Ni6GaAl3 (space group P21/m, No. 11) by r2SCAN → atomic volume 11.5 Å³ per atom
Ba2NpS4 (space group Pbam, No. 55) by r2SCAN+rVV10 → mean atoms-in-molecules (AIM) basin volume for Ba 27.1 Å^3, mean atoms-in-molecules (AIM) basin volume for Np 19.8 Å^3, mean atoms-in-molecules (AIM) basin volume for S 32.3 Å^3
AgCuSe (space group Pnma, No. 62) by r2SCAN → m*_h,b 0.32 m_e, hole effective mass along c 0.86 m_e, hole eff. mass (a direction) 15 m_e
Ti2(PO4)3 (space group R-3c) by r2SCAN → NN P–O separation 1.52 angstrom, NN Ti–O separation 1.91 angstrom
ScRhAl2 (space group Cmcm) by r2SCAN → mean atoms-in-molecules (AIM) basin volume for Sc 11.6 Å^3, mean atoms-in-molecules (AIM) basin volume for Rh 32.5 Å^3, mean atoms-in-molecules (AIM) basin volume for Al 11.9 Å^3
Sr2Bi4Sb (space group Fmmm) by r2SCAN+rVV10 → intraband plasma frequency 5.75 eV, root-mean-square Fermi velocity 9.38 ×10⁵ m/s, λ × ρ_0 14.6 ×10⁻¹⁶ Ω m², lowest plasma frequency ω_p 4.83 eV, maximum Drude plasma frequency 6.17 eV, resistivity–mean free path product along the best axis 12.7 ×10⁻¹⁶ Ω m²
Ac2SiCl2 (space group P-3m1) by r2SCAN+rVV10 → ab-plane hole mass 1.3 m_e, hole effective mass along c 6.9 m_e
Sc4GeBiSe2 (space group P2/m, No. 10) by r2SCAN → colour parameter L* 70, CIE a* 0.00, CIELAB yellow-blue coordinate b* 4, metric chroma C*_ab 4
Au4Zn5 (space group C2/m, No. 12) by r2SCAN → average net Bader charge per Au atom -0.64 e, average net Bader charge per Zn atom 0.51 e
KHTeOF4 (space group P21) by r2SCAN → average net Bader charge per K atom 0.91 e, average net Bader charge per H atom 0.64 e, average net Bader charge per Te atom 2.69 e, average net Bader charge per O atom -1.22 e, average net Bader charge per F atom -0.76 e
La3Ni4Ge2Si2 (space group Immm, No. 71) by r2SCAN → La 5d orbital occupancy per atom 2.2, band center ε_5d − E_F of occupied La states -2.55 eV, La 4f orbital occupancy per atom 0.2, band center ε_4f − E_F of occupied La states -1.66 eV, Ni 3d orbital occupancy per atom 8.9, band center ε_3d − E_F of occupied Ni states -1.92 eV
CaY6S8 (space group Fm-3m) by r2SCAN → orbital-resolved DOS at E_F for Ca 3d (eV⁻¹ per Ca atom) 0.077, orbital-resolved DOS at E_F for Y 4d (eV⁻¹ per Y atom) 0.53, orbital-resolved DOS at E_F for S 3p (eV⁻¹ per S atom) 0.054
CaCu2Si (space group P63/mmc, No. 194) by r2SCAN → C11 205 GPa, C12 60.0 GPa, C13 18.5 GPa, C33 112 GPa, C44 21.4 GPa
PbAs2O6 (space group P63/mcm, No. 193) by r2SCAN → conduction-band effective mass parallel to the ab plane 0.37 m_e, electron effective mass along c 0.43 m_e
Cs2CaMgAs2 (space group P-4m2, No. 115) by r2SCAN+rVV10 shifted to the HSE06 gap → n(E ⊥ c) at 589 nm 2.91, refractive index along the c axis at 589 nm 2.82
LaBr2F (space group R3m, No. 160) by r2SCAN+rVV10 shifted to the HSE06 gap → energy at which direct absorption first reaches 1 per micrometre 5.11 eV, calculated absorption threshold measured from the band-gap energy 0.21 eV, energy at which direct absorption first reaches 10 per micrometre 5.39 eV, linear absorption coefficient (direct transitions, 589 nm) 0.00 per μm, ideal solar cell efficiency η (thickness L = 0.5 μm, direct absorption) 0.0 %